Calculated properties

Calculations on Hg2ZnS2Se in P3m1 with PET-OMat-S+D3(BJ) (machine-learned potential) (remark: without LO-TO splitting) yield a maximum zone-center phonon frequency (no LO-TO splitting) of 288 1/cm.
With GW (G₀W₀@PBE), we obtain for rhombohedral BaTiO₃ a calculated electronic band gap of 4.22 eV. In the lab, BaTiO3 (tetragonal, P4mm) shows a band gap of 3.2 eV.
Calculations on the (111) surface of L12 PtNi3 in Pm-3m (6.3 Å film) with PW91 (remark: doubtful) yield a net spin moment of 0.71 Bohr magnetons per atom.
With hybrid DFT (HSE06), we obtain for Na₃LiAgCl₃Br₂ in No. 44 a calculated direct gap E_g,dir of 4.637 eV.
With DFT (r2SCAN), we obtain for the neutral point defect Va_N (site 1 of 2) in β-Si₃N₄ (supercell of 28 atoms) a calculated max. energy gap near E_F of 2.541 eV and a calculated occupied-unoccupied gap of 0.000 eV. In the lab, undoped Si3N4 (amorphous) shows a band gap of 5.0 eV (298 K).
With DFT (r2SCAN), we obtain for N substituting for O (site 1 of 4) in Lu2TaNbO8 in P2 (1 in 16) a lattice parameter a of 5.024 Å, a b of 5.393 Å, a lattice constant c of 5.299 Å, an avg. dopant–NN distance of 1.990 Å and an atomic volume change ΔΩ/Ω_0 of 0.647 %.
Calculations on the (110) surface of Ga3P2As in Cmc21 (11.4 Å film) with PET-MAD-S 1.6 (machine-learned potential) yield a surface energy of 0.72 J/m².
Calculations on the point defect Ga_In in yttrium scandium indium nitride (YScInN₃) in No. 44 (sublattice concentration 1/5) with PET-OMat-S (machine-learned potential) yield a substitutional energy of -0.19 eV.
Calculations on a (100) slab of scandium aluminum oxide (ScAlO₃) in No. 12 (10.6 Å thick) with DFT (r2SCAN) (remark: doubtful: it includes the strain energy of another functional's geometry) yield a surface energy of 1.93 J/m².
With DFT (LDA), we obtain for alpha-Al₂O₃(0001) in No. 167 (8.7 Å thick) an EA of 2.13 eV. As measured, Al2O3 (phase not stated) has an electron affinity of 1.35 eV.
With hybrid DFT (HSE06), we obtain for the (010) surface of Ga3PAs2 in Imm2 (18.0 Å film) an IP of 5.40 eV.
Calculations on a (010) slab of zirconium arsenide (ZrAs₂) in No. 62 (5.5 Å thick) with DFT (PBEsol) (remark: doubtful: it includes the strain energy of another functional's geometry) yield a surface energy of 1.46 J/m².
Calculations on an isolated sheet of Sb₂Se₃ in No. 62 (thickness of 3 layers) with HSE06@PBE yield an EA of 4.03 eV. Experimentally, Sb2Se3 (Pnma) has an electron affinity of 4.15 eV.
With PET-MAD-S 1.6+D3(BJ) (machine-learned potential), we obtain for the (11-20) surface of Cd3Zn2S3Se2 in R3m (4.0 Å film) a surface energy of 0.45 J/m².
With EAM (force field), we obtain for L21 ZrCu₂Al(110) (8.7 Å thick) a surface energy of 1.64 J/m².
With DFT (LDA), we obtain for intermetallic InSn(110) in No. 123 (7.0 Å thick) a density of states within about 0.2 eV of the Fermi energy of 0.457 states/eV per atom.
With DFT (PBEsol), we obtain for intermetallic OsPt₄ in No. 166 a calculated electronic band gap of 0.00 eV.
Calculations on the neutral point defect Va_Ce (4-fold site) in CeOS in No. 156 (supercell of 36 atoms) with DFT (PBEsol) yield a calculated max. energy gap near E_F of 0.353 eV and a calculated occupied-unoccupied gap of 0.353 eV.
Calculations on ordered Hf₀.₅Ti₀.₅SSe in No. 6 with PBE+D3(BJ) yield an enthalpy of formation of -1.38 eV/atom.
With DFT (r2SCAN), we obtain for the neutral point defect Ag_Pd in silver palladium oxide (Ag₂PdO₂) in No. 71 (relative to the pure elements, supercell of 35 atoms) a formation energy of 1.03 eV.
With rev-vdW-DF2, we obtain for an isolated sheet of TaSnS₃Se in No. 6 (thickness of 2 layers) a work function Φ of 5.59 eV.
With WC, we obtain for lutetium nickel phosphide (LuNiP) in No. 216 a calculated max. energy gap near E_F of 0.526 eV and a calculated occupied-unoccupied gap of 0.526 eV.
Calculations on wurtzite SiC(101̄0) (10.7 Å thick hydrogen-passivated film) with HSE06@PBE yield an EA of 1.79 eV.
With r2SCAN+rVV10, we obtain for MnZnCl4 in C2/m (remark: doubtful: it includes the strain energy of another functional's geometry) an enthalpy of formation of -1.54 eV/atom.